Simulation summary

ZrWGe$_{4}$ (space group P2), biaxially strained by +1.5% in the (001) plane; GGA-PBE; distance from tungsten to the furthest atom in its first coordination sphere 2.964 angstrom; strain component in the direction normal to (001) -0.717 %
VWO$_{5}$ (space group I4mm), at the lattice parameters of HfWO$_{5}$; GGA-PBEsol; net spin moment 0.13 μ_B/atom
SbNbF$_{8}$ (space group Cmmm); PBE0@PBE; calculated minimum direct energy gap 4.581 eV
NaLiFe2O4 (space group Imma); r²SCAN; net spin moment 0.00 μ_B/atom